DFT results

1. Na2BaSiSe4 [I-42m]: PBEsol elastic constant C11 58.88 GPa, elastic constant C12 17.81 GPa, elastic constant C13 17.83 GPa, elastic constant C33 46.17 GPa, elastic constant C44 11.63 GPa
2. Sn2TiO4 [P4_2/mbc]: r²SCAN (remark: doubtful: the cell is unstable against strain in DFT) elastic constant C11 84.65 GPa, elastic constant C12 84.52 GPa, elastic constant C13 37.08 GPa, elastic constant C33 188.0 GPa, elastic constant C44 23.34 GPa
3. Ag2PtF6 [P-3m1]: SCAN (remark: doubtful: the cell is unstable against strain in DFT) elastic constant C11 94.02 GPa, elastic constant C12 64.31 GPa, elastic constant C13 51.99 GPa, elastic constant C33 61.87 GPa, elastic constant C44 1.27 GPa
4. Ni4CrSe8 [F-43m]: PET-OMat-S (machine-learned potential) (remark: not the ground state) elastic constant C11 4.31 GPa, elastic constant C12 8.41 GPa, elastic constant C44 1.44 GPa
5. Ir3Si [Fm-3m]: MACE-MPA-0 (machine-learned potential) elastic constant C11 134.5 GPa, elastic constant C12 395.7 GPa, elastic constant C44 -1656 GPa
6. Hf3Ir [Pm-3n]: r²SCAN (remark: doubtful: the cell is unstable against strain in DFT) elastic constant C11 188.5 GPa, elastic constant C12 154.1 GPa, elastic constant C44 -86.09 GPa
7. Ag6Si [R-3m]: SevenNet-l3i5 (machine-learned potential) elastic constant C11 67.32 GPa, elastic constant C12 124.5 GPa, elastic constant C13 76.71 GPa, elastic constant C33 116.6 GPa, elastic constant C44 -24.73 GPa
8. HfSeI2 [R3m]: vdW-DF2 (remark: doubtful: the cell is unstable against strain in DFT) elastic constant C11 19.99 GPa, elastic constant C12 38.99 GPa, elastic constant C13 8.50 GPa, elastic constant C33 15.21 GPa, elastic constant C44 8.19 GPa
9. AgBiTe2 [R3m]: PET-MAD-S 1.6 (machine-learned potential) elastic constant C11 24.69 GPa, elastic constant C12 41.14 GPa, elastic constant C13 19.12 GPa, elastic constant C33 38.99 GPa, elastic constant C44 -13.30 GPa
10. H4CoNBr3 [P6_3]: PET-OMat-S (machine-learned potential) elastic constant C11 -50.65 GPa, elastic constant C12 109.6 GPa, elastic constant C13 5.77 GPa, elastic constant C33 34.95 GPa, elastic constant C44 -27.26 GPa
11. Sc3O4Br [P4/mmm], on the lattice of Lu3O4Br: r²SCAN elastic constant C11 176.8 GPa, elastic constant C12 60.70 GPa, elastic constant C13 -2.45 GPa, elastic constant C33 71.07 GPa, elastic constant C44 -17.58 GPa
12. NbCuCo [P6_3/mmc]: PBEsol (remark: doubtful: the cell is unstable against strain in DFT) elastic constant C11 219.7 GPa, elastic constant C12 263.2 GPa, elastic constant C13 153.3 GPa, elastic constant C33 322.8 GPa, elastic constant C44 40.96 GPa